| formula | case | functional | remark | formation energy, with the bulk as the reference state [eV] |
|---|---|---|---|---|
| Ru adatom on the (112̄0) surface of hcp Ru | non-reconstructed surface | DFT (PBEsol) | not checked against measurements; uses lower magnetic states in which it wasn't relaxed; this ideal face wouldn't be stable in equilibrium | 0.13 |